formula	symmetry	system	functional	result
BaPbZr2O6	Pmm2	-0.5% uniaxial strain parallel to [001]	PET-OMat-S (machine-learned potential)	energy relative to the unstrained cell 0.193 meV/atom; uniaxial stress, positive in tension -0.833 GPa
La2Si2O7	P21/m	-	r2SCAN	formation energy -3.5 eV/atom